Crystal	Space group	Theory	Average distance between Au and its 7 nearest neighbours [Å]	Average distance between Pd and its 7 nearest neighbours [Å]
Y2Pd3AuZn10	Cm	PBEsol	2.649	2.571
Y2PdAu3Zn10	Cm	PBEsol	2.636	2.565